Simulation summary

| formula | space group | system | functional | result |
|---|---|---|---|---|
| fluorite AmO2 | - | +1.5% biaxial strain in the (001) plane | r²SCAN | largest spin moment on one atom 5.366 μB; energy relative to the unstrained cell 6.607 meV/atom; mean in-plane stress, positive in tension 5.683 GPa |
| Ba3Co2O6 | I4/mmm | - | PBE+U | largest spin moment on one atom 2.850 μB |